Within r²SCAN, a hydrogen interstitial in Y3Pd (space group Pnma) is found to have a H binding energy (one added atom) of 1.00 eV, a volume change on inserting one H atom of 1.8 Å³ and a change in total cell magnetisation on addition of one hydrogen atom of -0.86 Bohr magnetons.
Within r²SCAN, a hydrogen interstitial in Hf2Nb3Ge4 (space group Pnma) is found to have a H binding energy (one added atom) of -0.22 eV, a volume change on inserting one H atom of 1.5 Å³ and a change in total cell magnetisation on addition of one hydrogen atom of 0.00 Bohr magnetons.
Within r²SCAN, a hydrogen interstitial in AuCu3-type LuGa3 is found to have a H binding energy (one added atom) of -0.63 eV, a volume change on inserting one H atom of 6.9 Å³ and a change in total cell magnetisation on addition of one hydrogen atom of 0.00 Bohr magnetons.
Within r²SCAN, a hydrogen interstitial in DyCo2Si2 (space group I4/mmm) (remark: 4f moments left out) is found to have a H binding energy (one added atom) of -0.26 eV, a volume change on inserting one H atom of 3.2 Å³ and a change in total cell magnetisation on addition of one hydrogen atom of 1.28 Bohr magnetons.
A hydrogen interstitial in SrYAl6 (space group P4/nmm) was studied in r²SCAN, where its H binding energy (one added atom) equals 0.46 eV, its volume change on inserting one H atom equals -1.9 Å³ and its change in total cell magnetisation on addition of one hydrogen atom equals 0.00 Bohr magnetons.
Within r²SCAN, a hydrogen interstitial in Y3NiGa (space group C2/m) is found to have a H binding energy (one added atom) of 1.11 eV, a volume change on inserting one H atom of 1.4 Å³ and a change in total cell magnetisation on addition of one hydrogen atom of -0.93 Bohr magnetons.
Within r²SCAN, a hydrogen interstitial in MgCu2-type TbAl2 (remark: 4f moments left out) is found to have a H binding energy (one added atom) of -0.10 eV, a volume change on inserting one H atom of 2.6 Å³ and a change in total cell magnetisation on addition of one hydrogen atom of 0.00 Bohr magnetons.
A hydrogen interstitial in Ra4Sr2Al9 (space group R-3m) was studied in r²SCAN, where its H binding energy (one added atom) equals 0.59 eV, its volume change on inserting one H atom equals -5.1 Å³ and its change in total cell magnetisation on addition of one hydrogen atom equals 0.00 Bohr magnetons.
A hydrogen interstitial in SmPdZn (space group P-62m) was studied in r²SCAN (remark: 4f moments left out), where its H binding energy (one added atom) equals 0.19 eV, its volume change on inserting one H atom equals 4.6 Å³ and its change in total cell magnetisation on addition of one hydrogen atom equals 0.00 Bohr magnetons.
A hydrogen interstitial in BaFe2Al9 (space group P6/mmm) was studied in r²SCAN, where its H binding energy (one added atom) equals 0.30 eV, its volume change on inserting one H atom equals 1.8 Å³ and its change in total cell magnetisation on addition of one hydrogen atom equals 0.00 Bohr magnetons.
Interstitial H in Ca3Pt2 (space group R-3) was studied in r²SCAN, where its H binding energy (one added atom) equals 0.56 eV, its volume change on inserting one H atom equals -5.7 Å³ and its change in total cell magnetisation on addition of one hydrogen atom equals 0.00 Bohr magnetons.
A hydrogen interstitial in BeAl4B2O10 (space group P-1) was studied in r²SCAN, where its H binding energy (one added atom) equals -3.90 eV, its volume change on inserting one H atom equals 3.5 Å³ and its change in total cell magnetisation on addition of one hydrogen atom equals 1 Bohr magnetons.
A hydrogen interstitial in ReAlSi (space group Pnma) was studied in r²SCAN, where its H binding energy (one added atom) equals -1.45 eV, its volume change on inserting one H atom equals 3.4 Å³ and its change in total cell magnetisation on addition of one hydrogen atom equals 0.00 Bohr magnetons.
A hydrogen interstitial in Rh3Ga2Ge5 (space group I4/mmm) was studied in r²SCAN, where its H binding energy (one added atom) equals -0.89 eV, its volume change on inserting one H atom equals 3.2 Å³ and its change in total cell magnetisation on addition of one hydrogen atom equals 0.00 Bohr magnetons.
Within r²SCAN, a hydrogen interstitial in Th3CuAl5 (space group P-62m) is found to have a H binding energy (one added atom) of 0.83 eV, a volume change on inserting one H atom of 0.2 Å³ and a change in total cell magnetisation on addition of one hydrogen atom of 0.00 Bohr magnetons.
A hydrogen interstitial in Sm5Pd2Sb (space group I4/mcm) was studied in r²SCAN (remark: 4f moments left out), where its H binding energy (one added atom) equals 1.04 eV, its volume change on inserting one H atom equals 2.8 Å³ and its change in total cell magnetisation on addition of one hydrogen atom equals 0.00 Bohr magnetons.
A hydrogen interstitial in B20 PtAl (space group P2_13) was studied in r²SCAN, where its H binding energy (one added atom) equals -1.21 eV, its volume change on inserting one H atom equals 4.2 Å³ and its change in total cell magnetisation on addition of one hydrogen atom equals 0.00 Bohr magnetons.
Interstitial H in SrCa2Pd (space group Cmcm) was studied in r²SCAN, where its H binding energy (one added atom) equals 0.80 eV, its volume change on inserting one H atom equals -1.6 Å³ and its change in total cell magnetisation on addition of one hydrogen atom equals 0.00 Bohr magnetons.
Within r²SCAN, a hydrogen interstitial in SrLaAl6 (space group Amm2) is found to have a H binding energy (one added atom) of 0.37 eV, a volume change on inserting one H atom of -0.6 Å³ and a change in total cell magnetisation on addition of one hydrogen atom of 0.00 Bohr magnetons.
Within r²SCAN, a hydrogen interstitial in ThCoSi3 (space group I4mm) is found to have a H binding energy (one added atom) of -0.71 eV, a volume change on inserting one H atom of 2.2 Å³ and a change in total cell magnetisation on addition of one hydrogen atom of 0.00 Bohr magnetons.
A hydrogen interstitial in SmCuGa3 (space group I4mm) was studied in r²SCAN (remark: 4f moments left out), where its H binding energy (one added atom) equals -0.53 eV, its volume change on inserting one H atom equals 4.1 Å³ and its change in total cell magnetisation on addition of one hydrogen atom equals 0.00 Bohr magnetons.
A hydrogen interstitial in PdGa5 (space group I4/mcm) was studied in r²SCAN, where its H binding energy (one added atom) equals -0.57 eV, its volume change on inserting one H atom equals 5.0 Å³ and its change in total cell magnetisation on addition of one hydrogen atom equals 0.00 Bohr magnetons.
A hydrogen interstitial in ThIrGe3 (space group I4mm) was studied in r²SCAN, where its H binding energy (one added atom) equals -0.63 eV, its volume change on inserting one H atom equals 4.7 Å³ and its change in total cell magnetisation on addition of one hydrogen atom equals 0.00 Bohr magnetons.
Within r²SCAN, a hydrogen interstitial in CaNi3 (space group R-3m) is found to have a H binding energy (one added atom) of 0.43 eV, a volume change on inserting one H atom of 3.4 Å³ and a change in total cell magnetisation on addition of one hydrogen atom of -0.28 Bohr magnetons.
A hydrogen interstitial in Tb2Rh3Sn5 (space group Ibam) was studied in GGA-PBEsol (remark: 4f moments left out), where its H binding energy (one added atom) equals 0.16 eV, its volume change on inserting one H atom equals 3.3 Å³ and its change in total cell magnetisation on addition of one hydrogen atom equals 0.00 Bohr magnetons.
Within r²SCAN, a hydrogen interstitial in NdCoAl4 (space group Pmma) (remark: 4f moments left out) is found to have a H binding energy (one added atom) of -0.29 eV, a volume change on inserting one H atom of 2.2 Å³ and a change in total cell magnetisation on addition of one hydrogen atom of 0.00 Bohr magnetons.
A hydrogen interstitial in TbNi2GeP (space group I4mm) was studied in r²SCAN (remark: 4f moments left out), where its H binding energy (one added atom) equals -0.51 eV, its volume change on inserting one H atom equals 2.7 Å³ and its change in total cell magnetisation on addition of one hydrogen atom equals 0.00 Bohr magnetons.
Interstitial H in Ti3OsGa5 (space group P-62m) was studied in r²SCAN, where its H binding energy (one added atom) equals -0.36 eV, its volume change on inserting one H atom equals 2.1 Å³ and its change in total cell magnetisation on addition of one hydrogen atom equals 0.00 Bohr magnetons.
Within GGA-PBEsol, a hydrogen interstitial in Lu2Co3Si5 (space group P4/mnc) is found to have a H binding energy (one added atom) of -0.44 eV, a volume change on inserting one H atom of 2.7 Å³ and a change in total cell magnetisation on addition of one hydrogen atom of 0.46 Bohr magnetons.
A hydrogen interstitial in YNiIn2 (space group Cmcm) was studied in r²SCAN, where its H binding energy (one added atom) equals 0.21 eV, its volume change on inserting one H atom equals 1.9 Å³ and its change in total cell magnetisation on addition of one hydrogen atom equals 0.00 Bohr magnetons.
A hydrogen interstitial in Pr2ThAl4 (space group Immm) was studied in r²SCAN (remark: 4f moments left out), where its H binding energy (one added atom) equals 0.93 eV, its volume change on inserting one H atom equals -0.1 Å³ and its change in total cell magnetisation on addition of one hydrogen atom equals -0.96 Bohr magnetons.
Interstitial H in ZrTa4B10 (space group P-6m2) was studied in r²SCAN, where its H binding energy (one added atom) equals -0.63 eV, its volume change on inserting one H atom equals 1.3 Å³ and its change in total cell magnetisation on addition of one hydrogen atom equals 0.00 Bohr magnetons.